First-principles data

We ran DFT-HSE06 on FeCo2Ir2ZnGa2 in P-4m2 and found that its electronic density of states near the Fermi level (within about 0.4 eV) is 0.351 states/eV per atom, its spin polarisation near the Fermi level is -23.96 % and its largest local magnetic moment (spin contribution) is 3.409 μ_B.